Simulation summary

crystal; symmetry; case; functional; remark; isotropic hyperfine parameter a(⁶⁹Ga) [MHz]; anisotropic part (A∥ − a_iso)/2 of the ⁶⁹Ga hyperfine interaction [MHz]
wurtzite GaN; P63mc; Rh on Ga's site, charge +1, spin 1/2, about C1 symmetry, nucleus: Ga with 4 N at 1.94 to 1.99 Å, 3.24 Å from the atom with the most spin; HSE06; the isotropic part lacks core polarization; 25.7; 2.42